First-principles data

Crystal; Space group; Method; B_0 [GPa]
Au₆CrPd₂; C2/m; r2SCAN; 154